Simulation summary

Q: What does r2SCAN give for YSc2Al in P4/mmm, No. 123?
A: The magnetisation is 0.18 T and the spin polarisation at Fermi level is 29 %.

Task: estimate the r2SCAN result for NbMoNi14 in P4/mmm, No. 123.
Answer: magnetisation 0.26 T and spin polarisation at Fermi level -78 %

Q: What does r2SCAN+U give for PbInNpBr6 in P-31c?
A: The magnetisation is 0.13 T.

Task: estimate the r2SCAN result for Na3MnTi2Se6 in P-1, No. 2.
Answer: magnetisation 0.27 T

Q: What does r2SCAN+U give for Ni2Mn3W(PO4)6 in P1, No. 1?
A: The magnetisation is 0.24 T.

Task: estimate the r2SCAN result for Y2Mg2Ni15 in R-3m, No. 166.
Answer: magnetisation 0.27 T and spin polarisation at Fermi level -57 %

Task: estimate the r2SCAN result for YbFe2Si2 in I4/mmm, No. 139.
Answer: magnetisation 0.65 T and spin polarisation at Fermi level 50 %

Q: What does r2SCAN give for La5Zn3 in P4/mmm, No. 123?
A: The magnetisation is 0.072 T and the spin polarisation at Fermi level is 22 %.

Q: What does r2SCAN give for RbK2ZnF6 in P21/c?
A: The magnetisation is 0.068 T and the spin polarisation at Fermi level is -100 %.

Task: estimate the r2SCAN+rVV10 result for BaHgNpBr6 in P312, No. 149.
Answer: magnetisation 0.094 T

Task: estimate the r2SCAN result for Hf7As4 in C2/m, No. 12.
Answer: magnetisation 0.031 T and spin polarisation at Fermi level 1 %

Q: What does r2SCAN+U give for RbCeSi2O6 in C2/c?
A: The magnetisation is 0.081 T.

Q: What does r2SCAN+U+rVV10 give for BeInVF6 in P1, No. 1?
A: The magnetisation is 0.18 T.

Task: estimate the r2SCAN result for CaYRh6B4 in Pmmm.
Answer: magnetisation 0.015 T and spin polarisation at Fermi level 7 %

Q: What does r2SCAN give for UCo2Si2 in I4/mmm, No. 139?
A: The magnetisation is 0.055 T and the spin polarisation at Fermi level is 14 %.

Q: What does r2SCAN give for ZrFeZn in Imma?
A: The magnetisation is 0.34 T and the spin polarisation at Fermi level is -18 %.